DFT results

Within LDA, the (10-10) face of Ti<sub>2</sub>CoGa<sub>3</sub> (P6<sub>3</sub>/mmc) (4.3-Å-thick slab) is found to have an electronic density of states near the Fermi level (within about 0.2 eV) of 1.194 states/eV per atom, a spin polarization near E<sub>F</sub> of 6.20 % and a highest spin magnetic moment among all atomic sites of 0.593 μB.

The (10-10) surface of BaV2CoO8 (P-3) (8.9 Å film) was studied in PBEsol, where its electronic density of states near the Fermi level (within about 0.2 eV) equals 0.424 states/eV per atom, its spin polarization near E<sub>F</sub> equals -99.45 % and its highest spin magnetic moment among all atomic sites equals 0.670 μB.

A 2D sheet of HfZrTi<sub>2</sub>Se<sub>8</sub> (C2/m) (1L) was studied in rVV10, where its electronic density of states near the Fermi level (within about 0.2 eV) equals 0.185 states/eV per atom.

Within r²SCAN+D3(BJ), the (10-10) face of Zr<sub>8</sub>NO<sub>2</sub> (P-3m1) (5.8-Å-thick slab) is found to have an electronic density of states near the Fermi level (within about 0.2 eV) of 0.992 states/eV per atom.

Within LDA, SrSc<sub>2</sub>In<sub>3</sub> (P4/mmm) is found to have an electronic density of states near the Fermi level (within about 0.2 eV) of 0.750 states/eV per atom.

The (010) surface of Ca2YAu2AgIn3 (Amm2) (20.3 Å film) was studied in LDA (remark: doubtful), where its electronic density of states near the Fermi level (within about 0.2 eV) equals 0.603 states/eV per atom.

Within HSE06, the (11-20) face of CaAu<sub>2</sub>AgAl<sub>2</sub> (P-3m1) (4.4-Å-thick slab) (remark: doubtful) is found to have an electronic density of states near the Fermi level (within about 0.2 eV) of 0.521 states/eV per atom.

The (101) surface of YZr4Ru5 (P4/mmm) (9.6 Å film) was studied in PBEsol, where its electronic density of states near the Fermi level (within about 0.2 eV) equals 0.456 states/eV per atom.

The (1 1 0) face of TaRh<sub>4</sub>Al<sub>5</sub> (P4/mmm) (4.2-Å-thick slab) was studied in r²SCAN (remark: doubtful), where its electronic density of states near the Fermi level (within about 0.2 eV) equals 0.492 states/eV per atom.

Within HISS, the (11-20) face of Ta<sub>2</sub>MoN<sub>3</sub> (P-6m2) (4.4-Å-thick slab) is found to have an electronic density of states near the Fermi level (within about 0.2 eV) of 0.484 states/eV per atom.

Within HISS, a (100) film of TiPd2Sn (about 8 Å thick ({110} on the underlying tetragonal axes)) is found to have an electronic density of states near the Fermi level (within about 0.2 eV) of 0.670 states/eV per atom.

HfTiNbSn (P4mm) was studied in HSE06, where its electronic density of states near the Fermi level (within about 0.2 eV) equals 0.470 states/eV per atom and its average v<sub>F</sub> equals 5.011 10⁵ m/s.

Within vdW-DF3-opt2, the (001) surface of Zr8Cu (I4/mmm) (6.3 Å film) is found to have an electronic density of states near the Fermi level (within about 0.2 eV) of 1.446 states/eV per atom.

Within PBEsol, a (10-10) slab of BaSr<sub>2</sub>Au<sub>6</sub> (film thickness ca. 7 Å, Miller–Bravais indices {11-20} in the hexagonal parent, Ag substitution at the outermost Au positions) is found to have an electronic density of states near the Fermi level (within about 0.2 eV) of 0.336 states/eV per atom.

The (10-10) face of YAgAl<sub>4</sub>Ge<sub>2</sub> (R-3m) (6.1-Å-thick slab) was studied in EV93, where its electronic density of states near the Fermi level (within about 0.2 eV) equals 0.451 states/eV per atom.

The (10-10) surface of YRhZn (P-62m) (18.3 Å film) was studied in HSE06, where its electronic density of states near the Fermi level (within about 0.2 eV) equals 0.381 states/eV per atom.

A (101) film of TiHg (about 14 Å thick) was studied in r²SCAN, where its electronic density of states near the Fermi level (within about 0.2 eV) equals 0.648 states/eV per atom, its spin polarization near E<sub>F</sub> equals 22.31 % and its highest spin magnetic moment among all atomic sites equals 1.105 μB.

Al<sub>5</sub>CuPtSr(010) (Imm2) (14.6 Å thin film) was studied in PBEsol, where its electronic density of states near the Fermi level (within about 0.2 eV) equals 0.322 states/eV per atom.

Within SOGGA, Zr<sub>3</sub>Ti<sub>2</sub>N<sub>5</sub> (Immm) is found to have an electronic density of states near the Fermi level (within about 0.2 eV) of 0.364 states/eV per atom.

Within vdW-DF3-opt2, NiB<sub>4</sub> (R-3m) is found to have an electronic density of states near the Fermi level (within about 0.2 eV) of 0.175 states/eV per atom.

Within PBEsol, a (001) slab of Ca<sub>3</sub>Mg<sub>2</sub>In<sub>2</sub> (approximately 10 Å thick, indexed in the unit cell of the ordered structure) is found to have an electronic density of states near the Fermi level (within about 0.2 eV) of 0.661 states/eV per atom.

Within r²SCAN+rVV10, the (1 0 1) face of Ti<sub>3</sub>WNi<sub>2</sub> (P4/mmm) (11.7-Å-thick slab) is found to have an electronic density of states near the Fermi level (within about 0.2 eV) of 1.123 states/eV per atom.

Within r²SCAN, the (0 0 1) face of Pd<sub>5</sub>Se<sub>2</sub> (C2/c) (10.9-Å-thick slab) is found to have an electronic density of states near the Fermi level (within about 0.2 eV) of 0.424 states/eV per atom.

Within PBEsol, the (0 0 1) face of MnPd<sub>10</sub> (C2/m) (11.8-Å-thick slab) is found to have an electronic density of states near the Fermi level (within about 0.2 eV) of 1.696 states/eV per atom, a spin polarization near E<sub>F</sub> of 8.59 % and a highest spin magnetic moment among all atomic sites of 3.810 μB.

Within BEEF-vdW, Ta<sub>3</sub>Nb<sub>4</sub> (I4/mmm) is found to have an electronic density of states near the Fermi level (within about 0.2 eV) of 1.464 states/eV per atom.

Within PBEsol, the (1 0 0) face of TaFeSi (Pnma) (9.2-Å-thick slab) is found to have an electronic density of states near the Fermi level (within about 0.2 eV) of 0.814 states/eV per atom, a spin polarization near E<sub>F</sub> of -11.82 % and a highest spin magnetic moment among all atomic sites of 1.133 μB.

Within OFR2, NiCuAl2 (Fm-3m) is found to have an electronic density of states near the Fermi level (within about 0.2 eV) of 0.230 states/eV per atom and an average v<sub>F</sub> of 10.13 10⁵ m/s.

PdCuAl2 (Fm-3m) was studied in r²SCAN, where its electronic density of states near the Fermi level (within about 0.2 eV) equals 0.196 states/eV per atom and its average v<sub>F</sub> equals 12.42 10⁵ m/s.

Y<sub>2</sub>NiGe (P2<sub>1</sub>/m) was studied in r²SCAN+rVV10, where its electronic density of states near the Fermi level (within about 0.2 eV) equals 0.343 states/eV per atom.

Within HSE06, the (10-10) face of Zr<sub>3</sub>NiCu<sub>2</sub>Al<sub>3</sub> (P-62m) (22.5-Å-thick slab) is found to have an electronic density of states near the Fermi level (within about 0.2 eV) of 0.338 states/eV per atom.

Within HSE06, the (0 1 0) face of Y<sub>2</sub>Rh<sub>2</sub>In (Immm) (5.8-Å-thick slab) is found to have an electronic density of states near the Fermi level (within about 0.2 eV) of 0.560 states/eV per atom.

The (001) surface of Ta8Au (I4/mmm) (6.8 Å film) was studied in HSE06, where its electronic density of states near the Fermi level (within about 0.2 eV) equals 0.672 states/eV per atom.